First-principles data

[LAK on r²SCAN geometries] amorphous In-Zn oxide (In:Zn = 5:1), In atom (bonded to 5 O; to 6 O without the defect; 2.64 Å from the defect) at an O vacancy (charge +2; the missing O was bonded to 3 In; nearest metals In at 2.5 Å, In at 2.6 Å, In at 2.6 Å, In at 3.4 Å and In at 3.4 Å) (remark: such values missed their lab check, which had only other elements; a learned potential made the glass): quadrupole coupling C_Q of ¹¹⁵In = -244 MHz
[HSE06 on r²SCAN geometries] a-In–Ga–Zn–O with cation ratio In:Ga:Zn = 10:1:1, In atom (bonded to 6 O at 2.11 to 2.25 Å) (the lower in coupling of 2 such), quenched structure 5, no defects (remark: such values missed their lab check, which had only other elements; a learned potential made the glass): quadrupole coupling C_Q of ¹¹⁵In = 139 MHz
[HSE06 on r²SCAN geometries] a-InGaO (In:Ga = 2:1), In atom (bonded to 6 O; 3.52 Å from the defect) at an O vacancy holding two H (charge 0; as two H on metals; the missing O was bonded to 2 In and 2 Ga; nearest metals Ga at 2.0 Å, Ga at 2.0 Å, In at 2.6 Å, In at 2.6 Å and Ga at 3.5 Å) (remark: such values missed their lab check, which had only other elements; a learned potential made the glass): quadrupole coupling C_Q of ¹¹⁵In = -263 MHz
[LAK on r²SCAN geometries] a-InGaO (In:Ga = 3:1), In atom (bonded to 5 O; to 6 O without the defect; 2.24 Å from the defect) at an O vacancy holding one H (charge -1; as H on metal; the missing O was bonded to 4 In; nearest metals In at 1.7 Å, In at 2.3 Å, In at 2.4 Å, In at 2.7 Å and In at 3.2 Å) (remark: such values missed their lab check, which had only other elements; a learned potential made the glass; it may ionize in a larger cell; metals trap two of the electrons, and in HSE06 such forms are almost never as stable as charge +1): quadrupole coupling C_Q of ¹¹⁵In = 154 MHz
[r2SCAN] amorphous In2O3, In atom (bonded to 6 O at 2.08 to 2.38 Å), quenched structure 6, no defects (remark: such values missed their lab check, which had only other elements; a learned potential made the glass): quadrupole coupling C_Q of ¹¹⁵In = -249 MHz, field-gradient asymmetry η = 0.71
[LAK on r²SCAN geometries] a-InGaO (In:Ga = 1:5), In atom (bonded to 6 O; to 5 O without the defect; 3.74 Å from the defect) at an O vacancy holding one H (charge +1; as H on metal; the missing O was bonded to 3 Ga; nearest metals Ga at 1.5 Å, Ga at 1.9 Å, Ga at 3.4 Å, Ga at 3.6 Å and Ga at 3.6 Å) (remark: such values missed their lab check, which had only other elements; a learned potential made the glass; includes a lasting rearrangement of the glass): quadrupole coupling C_Q of ¹¹⁵In = 199 MHz
[r2SCAN] a-In–Ga–Zn–O with cation ratio In:Ga:Zn = 4:1:1, In atom (bonded to 5 O at 2.08 to 2.22 Å), quenched structure 7, no defects (remark: such values missed their lab check, which had only other elements; a learned potential made the glass): quadrupole coupling C_Q of ¹¹⁵In = -163 MHz, field-gradient asymmetry η = 0.74
[HSE06 on r²SCAN geometries] a-InZnO (In:Zn = 1:1), In atom (bonded to 6 O; 2.49 Å from the defect) at interstitial H (charge -1; as a hydroxyl; nearest metals In at 2.5 Å, In at 2.7 Å, In at 2.8 Å, In at 2.8 Å and In at 3.1 Å) (remark: such values missed their lab check, which had only other elements; a learned potential made the glass; it may ionize in a larger cell; metals trap two of the electrons, and in HSE06 such forms are almost never as stable as charge +1): quadrupole coupling C_Q of ¹¹⁵In = 199 MHz
[r2SCAN] a-In–Ga–Zn–O with cation ratio In:Ga:Zn = 3:2:1, In atom (bonded to 5 O; to 6 O without the defect; 3.85 Å from the defect) at interstitial H (charge +1; as a hydroxyl; nearest metals Ga at 2.3 Å, Zn at 2.5 Å, Ga at 2.7 Å, In at 2.7 Å and Ga at 3.0 Å) (remark: such values missed their lab check, which had only other elements; a learned potential made the glass): quadrupole coupling C_Q of ¹¹⁵In = 143 MHz, field-gradient asymmetry η = 0.65
[HSE06 on r²SCAN geometries] a-InZnO (In:Zn = 2:1), In atom (bonded to 5 O; 3.69 Å from the defect) at an O vacancy holding one H (charge +1; as H on metal; the missing O was bonded to 3 In and 1 Zn; nearest metals In at 2.3 Å, In at 2.4 Å, In at 2.4 Å, Zn at 2.7 Å and In at 2.9 Å) (remark: such values missed their lab check, which had only other elements; a learned potential made the glass; the structure isn't a minimum in HSE06; includes a lasting rearrangement of the glass; the sign means little, as η is near 1): quadrupole coupling C_Q of ¹¹⁵In = 174 MHz
[r2SCAN] a-InGaO (In:Ga = 1:1), In atom (neighbours O at 2.07, 2.12, 2.16, 2.33 and 2.40 Å; H at 1.81 Å; nearest metal Ga at 3.01 Å; 1.81 Å from the defect) at an O vacancy holding one H (charge -1; as H on metal; the missing O was bonded to 2 In and 1 Ga; nearest metals Ga at 1.5 Å, In at 1.8 Å, In at 2.3 Å, Ga at 3.0 Å and Ga at 3.3 Å) (remark: such values missed their lab check, which had only other elements; a learned potential made the glass; it may ionize in a larger cell; metals trap two of the electrons, and in HSE06 such forms are almost never as stable as charge +1; the sign means little, as η is near 1): quadrupole coupling C_Q of ¹¹⁵In = -191 MHz, field-gradient asymmetry η = 0.92
[r2SCAN] a-In–Ga–Zn–O with cation ratio In:Ga:Zn = 3:1:1, In atom (bonded to 6 O at 2.09 to 2.34 Å), quenched structure 7, no defects (remark: such values missed their lab check, which had only other elements; a learned potential made the glass): quadrupole coupling C_Q of ¹¹⁵In = -176 MHz, field-gradient asymmetry η = 0.63